Within transition-state theory on r²SCAN+rVV10 (no better than guessing on published processes), the initial uptake of tetrakis(dimethylamido)hafnium after the inhibitor pyrrole (100 Pa; a layer with a one-molecule gap in each cell wherever it stays) on bare W(110) surface relative to amorphous HfO2 with 6.7 OH nm⁻² (at 10 Pa precursor) (remark: this method missed its lab check on sticking probabilities; first steps on ideal surfaces, not a film's selectivity; one patch of a glass that a learned potential made; this approach missed its lab check on selectivity; uptake on HfO2 is rough; uptake on W(110) may be too low) is found to have a log10 of the uptake rate on W(110) over that on HfO2 (150 °C) of 0.0.